Simulation summary

When orthorhombic B₃N₂P in Imm2 is calculated with r2SCAN, the mean electron effective mass is 0.33 electron masses.

When orthorhombic Ag₂SiTe₃ in Cmc2₁ is calculated with PBEsol, the mean electron effective mass is 0.07 electron masses.

We ran r²SCAN+rVV10 on rhombohedral CaGa₂Sb₂O₇ in R32 and found that its mean electron effective mass is 0.87 electron masses.

We ran HSE06 on monoclinic ordered ZrS₁.₅Se₀.₅ in Pm and found that its mean electron effective mass is 0.61 electron masses.

When rhombohedral Sr₂LiO₂Br in R3̄m is calculated with r2SCAN, the mean electron effective mass is 0.49 electron masses.

When monoclinic LaAlSeS in Pm is calculated with TPSS, the mean electron effective mass is 0.38 electron masses.

We ran rVV10 on trigonal HgAlSCl in P3m1 (remark: doubtful) and found that its mean electron effective mass is 0.33 electron masses.

We ran PBEsol on rhombohedral ordered AlP₀.₆As₀.₄ in R3m and found that its mean electron effective mass is 0.32 electron masses.

We ran mBEEF on orthorhombic YMoN₃ in Cmcm and found that its mean electron effective mass is 0.88 electron masses.

We ran PBEsol on rhombohedral ordered Mg₀.₅Zn₀.₅Se in R3̄m (remark: doubtful: the gap is so narrow that the bands may be inverted) and found that its mean electron effective mass is 0.22 electron masses.

We ran r²SCAN+D3(BJ)-ATM on La2Ti2O7 in C2/m (remark: doubtful) and found that its mean electron effective mass is 2.33 electron masses.

We ran optB88-vdW on monoclinic InScGe₂O₇ in C2 and found that its mean electron effective mass is 0.37 electron masses.

When RbRhO2 in R-3m is calculated with LDA (remark: doubtful), the mean electron effective mass is 0.98 electron masses.

When cubic YRhTe in F4̄3m is calculated with PBEsol, the mean electron effective mass is 0.12 electron masses.

We ran LDA on AgMgZnGaS4 in I-4 and found that its mean electron effective mass is 0.18 electron masses.

We ran AK13 on orthorhombic BaCaZnSb₂ in Cmc2₁ and found that its mean electron effective mass is 0.35 electron masses.

When CdHfN2 in I41/amd is calculated with WC, the mean electron effective mass is 0.20 electron masses.

When tetragonal PbSn₄SeTe₄ in I4mm is calculated with r2SCAN (remark: doubtful: the gap is so narrow that the bands may be inverted), the mean electron effective mass is 0.20 electron masses.

We ran optB88-vdW on trigonal TiP₂O₆F₂ in P3̄m1 (remark: doubtful) and found that its mean electron effective mass is 1.40 electron masses.

When tetragonal Sr₂ScO₃H in I4mm is calculated with r²SCAN+D3(BJ), the mean electron effective mass is 1.95 electron masses.

We ran LDA on rhombohedral ordered TlO₃Br₀.₅Cl₀.₅ in R3m and found that its mean electron effective mass is 0.93 electron masses.

When triclinic ordered Zn₀.₂₅Cd₀.₇₅S₀.₂₅Se₀.₅Te₀.₂₅ in P1 is calculated with r2SCAN, the mean electron effective mass is 0.11 electron masses.

We ran r2SCAN on trigonal NaIrSe₂ in P3̄m1 and found that its mean electron effective mass is 0.32 electron masses.

We ran AM05 on orthorhombic HfGeO₄ in P2₁2₁2 and found that its mean electron effective mass is 0.44 electron masses.